Computed values

Ba2Ca2OP2 (#139)
functional: DFT (LDA)
remark: doubtful: it includes the strain energy of another functional's geometry
formation enthalpy: -1.8 eV/atom

TiGa (Cmcm)
functional: RPA@r2SCAN
formation enthalpy: -0.5 eV/atom

ordered Sn0.8Ge0.2Te (#79)
functional: DFT (LDA)
remark: doubtful: it includes the strain energy of another functional's geometry
formation enthalpy: -0.2 eV/atom

barium silver cadmium sulfide Ba2Ag2Cd2S5 (#12)
functional: PET-OMAD-S+D3(BJ) (machine-learned potential)
formation enthalpy: -1.1 eV/atom

Y4PNS2 (P2/m)
functional: LAK
formation enthalpy: -2.0 eV/atom

HgIO2Sb (#11)
functional: DFT (r2SCAN)
formation enthalpy: -0.9 eV/atom

barium magnesium telluride BaMgTe2 (#63)
functional: DFT (r2SCAN)
formation enthalpy: -1.5 eV/atom

Nb-W-Pt compound NbWPt2 (#47)
functional: DFT (r2SCAN)
formation enthalpy: -0.4 eV/atom

RbAgS (P63/mmc)
functional: DFT (PBEsol)
formation enthalpy: -0.7 eV/atom

Hf2S2Se4Zr (#12)
functional: hybrid DFT (HSE06)
remark: doubtful: it includes the strain energy of another functional's geometry
formation enthalpy: -1.6 eV/atom

Ta-Mn-Rh compound Ta3MnRh4 (#139)
functional: DFT (PBEsol)
formation enthalpy: -0.4 eV/atom

Sr-Au compound Sr2Au (#58)
functional: OFR2
formation enthalpy: -0.5 eV/atom

NbZrGe2As2 (P4mm)
functional: DFT (r2SCAN)
formation enthalpy: -0.7 eV/atom

Mg-Au-In compound Mg4AuIn (#97)
functional: AM05+SOC
remark: doubtful: it includes the strain energy of another functional's geometry
formation enthalpy: -0.2 eV/atom

Sr2GeO4 (I4/mmm)
functional: DFT (r2SCAN)
formation enthalpy: -2.7 eV/atom

ordered CsLiTe0.75Se0.25 (#107)
functional: optB88-vdW
remark: doubtful: it includes the strain energy of another functional's geometry
formation enthalpy: -1.2 eV/atom